alpha-cristobalite SiO₂ (101) surface carrying 4.9 × 10¹⁴ single silanols/cm², band of the bend of OH bonded to Si (mixed with the Si-O stretch of OH bonded to Si; motion of the slab's own bonds; the 3rd highest in wavenumber of 3 such; one mode per cell) at the reacting site after the step O-H* + SiPh(OMe)3 → O-SiPh(OMe)2* + MeOH, 1.6 nm² cell by GGA-PBEsol (remark: not checked against measurements; another conformer than in r2SCAN+rVV10; the product may have lower forms) -> infrared intensity (per cell, field normal to the surface) 0.8 km/mol